Computed values

Crystal & Symmetry & System & Method & Result & observed \\
\hline
Na2PdF4 & P21/c, #14 & - & r2SCAN+rVV10 & theoretical density 4.14 g/cm³; energy above the convex hull of competing phases -28 meV/atom; atomisation energy per atom 3.82 eV/atom & - \\
HgF2 & Fm-3m & - & r2SCAN+rVV10 & theoretical density 9.40 g/cm³; energy above the convex hull of competing phases 7 meV/atom; atomisation energy per atom 2.46 eV/atom & cohesive energy 2.25 eV per atom (heats of formation) \\
Hf5Co2Te2 & Cmcm, #63 & - & r2SCAN meta-GGA & theoretical density 11.52 g/cm³; energy above the convex hull of competing phases 45 meV/atom; atomisation energy per atom 5.62 eV/atom; DOS at EF 0.54 per eV per atom & - \\
US2O9 & P-1, #2 & - & r2SCAN+rVV10 & theoretical density 4.49 g/cm³; energy above the convex hull of competing phases -22 meV/atom; atomisation energy per atom 5.15 eV/atom & - \\
rock-salt TiN & - & non-spin-polarized & r2SCAN meta-GGA & theoretical density 5.42 g/cm³; atomisation energy per atom 6.68 eV/atom; DOS at EF 0.407 per eV per atom & TiN (cubic (fcc), Fm-3m): density 5.4 g/cm³; TiN (cubic, Fm-3m): cohesive energy 6.63 eV per atom (atomization energy from thermochemical data at 298 K) \\
In7Ga24BN32 & P-43m & - & r2SCANh & theoretical density 6.39 g/cm³; energy above the convex hull of competing phases 86 meV/atom & - \\
Sr3As4 & Fdd2, #43 & - & r2SCAN+rVV10 & theoretical density 4.72 g/cm³; energy above the convex hull of competing phases -11 meV/atom; atomisation energy per atom 3.75 eV/atom & - \\
EuGe2-type CaSi2 & - & - & rev-vdW-DF2 & theoretical density 2.52 g/cm³; energy above the convex hull of competing phases 17 meV/atom; DOS at EF 0.17 per eV per atom & CaSi2 (R-3m): density 2.5 g/cm³ (298 K) \\
cristobalite-type BPO4 & I-4, #82 & - & r2SCAN meta-GGA & theoretical density 2.79 g/cm³; energy above the convex hull of competing phases -185 meV/atom; atomisation energy per atom 5.97 eV/atom & density 2.802 g/cm³ (high-cristobalite type, X-ray density) \\
Ti3Se4 & P63/m, #176 & - & r2SCAN+rVV10 & theoretical density 5.11 g/cm³; energy above the convex hull of competing phases -16 meV/atom; atomisation energy per atom 5.02 eV/atom; DOS at EF 0.29 per eV per atom & - \\
PrPdIn5 & P4/mmm, #123 & - & r2SCAN meta-GGA & theoretical density 8.03 g/cm³; energy above the convex hull of competing phases 4 meV/atom; DOS at EF 0.38 per eV per atom & - \\
Pb3Te4 & R-3m, #166 & - & r2SCAN+rVV10 & theoretical density 7.88 g/cm³; energy above the convex hull of competing phases 133 meV/atom; atomisation energy per atom 3.02 eV/atom; DOS at EF 0.60 per eV per atom & - \\
Ba2Bi & I4/mmm & - & r2SCAN meta-GGA & theoretical density 5.89 g/cm³; energy above the convex hull of competing phases 23 meV/atom; atomisation energy per atom 3.11 eV/atom; DOS at EF 0.40 per eV per atom & - \\
CaCdO2 & R-3m, #166 & - & r2SCAN meta-GGA & theoretical density 5.75 g/cm³; energy above the convex hull of competing phases 1 meV/atom; atomisation energy per atom 4.45 eV/atom & - \\
BaAg2MnV2O8 & P-3 & - & r2SCAN+rVV10 & theoretical density 5.58 g/cm³; energy above the convex hull of competing phases 55 meV/atom; atomisation energy per atom 5.43 eV/atom & - \\
ScMo & Fd-3m & - & r2SCAN meta-GGA & theoretical density 6.45 g/cm³; energy above the convex hull of competing phases 177 meV/atom; atomisation energy per atom 4.65 eV/atom; DOS at EF 1.61 per eV per atom & - \\
Ca3GeN3 & R-3, #148 & - & r2SCAN meta-GGA & theoretical density 3.45 g/cm³; energy above the convex hull of competing phases -3 meV/atom; atomisation energy per atom 4.49 eV/atom & - \\
TlPd2Se3 & P-3m1, #164 & - & r2SCAN+rVV10 & theoretical density 8.04 g/cm³; energy above the convex hull of competing phases -49 meV/atom; atomisation energy per atom 3.67 eV/atom & - \\
CaFe2O4-type BaHo2O4 & - & - & r2SCAN meta-GGA & theoretical density 8.21 g/cm³; energy above the convex hull of competing phases -3 meV/atom & - \\
NbW2MoB4 & Amm2, #38 & - & r2SCAN meta-GGA & theoretical density 11.78 g/cm³; energy above the convex hull of competing phases 6 meV/atom; atomisation energy per atom 7.12 eV/atom; DOS at EF 0.34 per eV per atom & - \\
RbBiSiS4 & P21/c & - & r2SCAN meta-GGA & theoretical density 3.92 g/cm³; energy above the convex hull of competing phases -24 meV/atom; atomisation energy per atom 3.72 eV/atom & RbBiSiS4 (monoclinic): density 4.015 g/cm³ (153 K, X-ray density) \\
NaHf3N4 & P63/mmc, #194 & - & r2SCAN meta-GGA & theoretical density 10.34 g/cm³; energy above the convex hull of competing phases 33 meV/atom; atomisation energy per atom 6.65 eV/atom; DOS at EF 0.15 per eV per atom & - \\
Nd4N2S3 & C2/m & - & r2SCAN meta-GGA & theoretical density 5.41 g/cm³; energy above the convex hull of competing phases -32 meV/atom & - \\
Ca2BeN2 & P21/c & - & r2SCAN meta-GGA & theoretical density 2.73 g/cm³; energy above the convex hull of competing phases 102 meV/atom; atomisation energy per atom 4.55 eV/atom & - \\
ZnMoO4 & C2/m, #12 & - & r2SCAN+U+rVV10 & theoretical density 4.71 g/cm³; energy above the convex hull of competing phases 47 meV/atom & ZnMoO4 (P-1): density 4.34 g/cm³ \\
Ga3SiCN3 & Pmn21, #31 & - & r2SCAN meta-GGA & theoretical density 5.47 g/cm³; energy above the convex hull of competing phases 70 meV/atom; atomisation energy per atom 4.97 eV/atom & - \\
LiHf3S6 & P-3m1, #164 & - & rev-vdW-DF2 & theoretical density 6.10 g/cm³; energy above the convex hull of competing phases 13 meV/atom; DOS at EF 0.27 per eV per atom & - \\
InGaTe & P21/m, #11 & - & r2SCAN meta-GGA & theoretical density 5.86 g/cm³; energy above the convex hull of competing phases 112 meV/atom; atomisation energy per atom 2.71 eV/atom; DOS at EF 0.04 per eV per atom & - \\
PrAgAs2 & P4/nmm & - & r2SCAN+rVV10 & theoretical density 7.60 g/cm³; energy above the convex hull of competing phases 13 meV/atom; DOS at EF 0.21 per eV per atom & - \\
CsMo3Cl7 & P-31c, #163 & - & r2SCAN+rVV10 & theoretical density 3.82 g/cm³; energy above the convex hull of competing phases -6 meV/atom; atomisation energy per atom 3.98 eV/atom & - \\
NaSrP & P-62m & - & r2SCAN meta-GGA & theoretical density 3.09 g/cm³; energy above the convex hull of competing phases -81 meV/atom; atomisation energy per atom 3.07 eV/atom & - \\
BaMg4Ge2 & P42/mnm, #136 & - & DFT (PBEsol) & theoretical density 3.80 g/cm³; energy above the convex hull of competing phases 31 meV/atom; DOS at EF 0.37 per eV per atom & - \\